Simulation summary

wurtzite SiC, 180° domain wall, (11-20) wall plane, the armchair inversion boundary, at +2% biaxial strain across the polar axis by r2SCAN+rVV10 -> mean bond length of Si (inside a domain) 1.908 Å, mean bond length of Si (at the wall) 1.900 Å, mean bond length of Si (at the moving wall's transition state) 1.894 Å